CsBiSn2O6 (P4/mmm) by DFT-PBE -> theoretical lowest direct bandgap 0.85 eV
VCu$_{2}$LiO$_{4}$ (I$\bar{4}$2m) by DFT-HSE06 -> theoretical lowest direct bandgap 2.19 eV
AlBr$_{2}$O$_{6}$Cl (C2) by DFT-r2SCAN -> theoretical lowest direct bandgap 2.86 eV
Ti$_{2}$O$_{6}$Te (P31m) by DFT-HSE06 -> theoretical lowest direct bandgap 3.32 eV
In(TeO3)F (P21/c) by DFT-HSE06 -> theoretical lowest direct bandgap 4.98 eV, theoretical band gap with SOC 4.83 eV
AuAgBr$_{2}$ (Pccm) by HSE06+D3 -> theoretical lowest direct bandgap 3.01 eV, volumetric mass density 7.44 g/cc
Pt$_{2}$BiLiO$_{4}$ (P4/nmm) by DFT-HSE06 -> theoretical lowest direct bandgap 2.05 eV
NaTaO3 (R-3) by DFT-r2SCAN -> theoretical lowest direct bandgap 5.28 eV; vs measured: NaTaO3 (orthorhombic perovskite, Pnma): band gap = 4.0 eV
K2NaP (Cmcm) by DFT-HSE06 -> theoretical lowest direct bandgap 0.86 eV, volumetric mass density 1.70 g/cc, ΔE vs. competing phases 50 meV/atom
ZnLi$_{2}$F$_{4}$ (Cmmm) by DFT-HSE06 -> theoretical lowest direct bandgap 7.62 eV
BiTeI (Pnma) by DFT-HSE06 -> theoretical lowest direct bandgap 1.77 eV; vs measured: BiTeI (P-3m1): band gap = 0.38 eV
GaSrLiH$_{6}$ (P$\bar{3}$1c) by DFT-HSE06 -> theoretical lowest direct bandgap 2.57 eV
InBiSe$_{3}$ (R3m) by HSE06+D3 -> theoretical lowest direct bandgap 1.65 eV, volumetric mass density 6.63 g/cc, ΔE vs. competing phases 41 meV/atom
CuLiCl$_{2}$ (R$\bar{3}$m) by DFT-r2SCAN -> theoretical lowest direct bandgap 3.51 eV
WNaO$_{2}$N (P2$_{1}$2$_{1}$2$_{1}$) by r2SCAN+rVV10 -> theoretical lowest direct bandgap 1.07 eV
cubic SrF2 (Fm-3m) by DFT-HSE06 -> theoretical lowest direct bandgap 9.06 eV, volumetric mass density 4.25 g/cc, ΔE vs. competing phases -933 meV/atom; vs measured: density = 4.25 g/cm³ (fluorite, directly measured, not X-ray density)
RbSbP$_{2}$S$_{6}$ (P2$_{1}$) by DFT-HSE06 -> theoretical lowest direct bandgap 3.12 eV, theoretical band gap with SOC 3.07 eV
Ca$_{4}$HF$_{8}$ (R$\bar{3}$m) by DFT-r2SCAN -> theoretical lowest direct bandgap 8.15 eV
PbPtC$_{4}$N$_{4}$ (P2/c) by DFT-HSE06 -> theoretical lowest direct bandgap 2.42 eV
NbRbCl$_{6}$ (R$\bar{3}$) by DFT-HSE06 -> theoretical lowest direct bandgap 3.37 eV
HgW2AsS3 (P-6m2) by DFT-HSE06 -> theoretical lowest direct bandgap 1.12 eV, volumetric mass density 6.25 g/cc, ΔE vs. competing phases 38 meV/atom
KBH4 (P3m1) by DFT-HSE06 -> theoretical lowest direct bandgap 7.70 eV
HgCaOCl$_{2}$ (C2/m) by r2SCAN+rVV10 -> theoretical lowest direct bandgap 2.87 eV
tetragonal InAgS$_{2}$ by DFT-HSE06 -> theoretical lowest direct bandgap 1.52 eV, volumetric mass density 4.80 g/cc, ΔE vs. competing phases -63 meV/atom; vs measured: band gap = 1.87 eV (chalcopyrite, direct), density = 5 g/cm³ (chalcopyrite, low-temperature form)